First-principles data

crystal  symmetry  system  theory  remark  result  experiment
Al1 Cu1 Ga1 Zr1  No. 47  -  r²SCAN  -  ΔH_f -0.47 eV/atom  -
Co5 Nb1  No. 65  constrained to the NbIr5 lattice  PBEsol  -  magnetic moment per atom 1.05 Bohr magnetons per atom  -
Ba1 Ga1 Pd1 Sr1  No. 160  -  r²SCAN  -  V/N 36.7 Å³ per atom  -
Bi2 O2 Te1  No. 139  uniaxially strained by +3% along [001]  TM  -  theoretical band gap 0.00 eV  -
Al1 Fe3 Ga2  No. 123  -  PBEsol  without LO-TO splitting  ω_max(Γ) 326 1/cm  -
Ba1 Ge1 Mn1  No. 129  -  r²SCAN  -  magnetic moment per atom 1.37 Bohr magnetons per atom  -
LaYInAl  Imm2  -  r²SCAN  -  V/N 27.2 Å³ per atom  -
Be5 Ti1  No. 191  constrained to the Be5Zr lattice  PBEsol  -  theoretical band gap 0.00 eV  -
Ca2SnO4  Pbam  -  r²SCAN+D3(BJ)-ATM  -  total (electronic + ionic) dielectric constant 11.4  -
Ba1 Cu2 P2  No. 139  -  TM  doubtful: it includes the strain energy of another functional's geometry  ΔH_f -0.56 eV/atom  -
ZrNi2P2  I4/mmm  -0.5% biaxial strain in the (100) plane  HSE06  -  lowest zone-center optical phonon frequency (negative if imaginary) 158.4 1/cm  -
zinc-blende AlP  No. 216  (111) plane strained biaxially by +3%  PBEsol  without LO-TO splitting  ω_max(Γ) 422 1/cm  unstrained AlP (zincblende, F-43m): zone-centre TO phonon 54.5 meV, or 440 cm⁻¹
ordered Mg0.75Cd0.25O  No. 65  under 15 GPa pressure  r²SCAN  -  a 6.032 angstrom; unit-cell edge length b 8.491 angstrom; c 2.987 angstrom; crystallographic density D_x 5.412 g/cm³; average nearest-neighbor distance ⟨d_NN⟩ 2.073 angstrom; shortest Cd nearest-neighbour distance 2.217 angstrom  -
Nb2MoRu4Rh  P4/mmm  -  PBEsol  -  crystallographic density D_x 11.24 g/cm³; average nearest-neighbor distance ⟨d_NN⟩ 2.729 angstrom; a 3.897 angstrom; c 7.674 angstrom; average distance from the Rh site to its 14 nearest neighbors 2.891 angstrom  -
Cu3 O1  No. 182  constrained to the Cu3N lattice  HSE06  without LO-TO splitting  ω_max(Γ) 221 1/cm  -
C1 Nb2 Ta1  No. 194  -  r²SCAN  -  V/N 15.3 Å³ per atom  -